HISS predicts that LiLu2RuO6 (P2_1/c, #14) (-1.6% uniaxial strain along [010]) has a calculated band gap of 3.22 eV.

LMBJ gives Cs3RbAu2HCl (Pm, #6) (remark: doubtful) a mean electron mass of 0.72 m_e.

HSE06 gives Sr2CuZn (R3m, #160) (on the lattice of Sr2PtZn) a calculated band gap of 0.00 eV.

r2SCAN predicts that HfTiN2S (I4mm, #107) (+0.5% biaxial strain in the (001) plane) has a lowest optical phonon at the zone centre (negative if imaginary) of 65.01 cm⁻¹.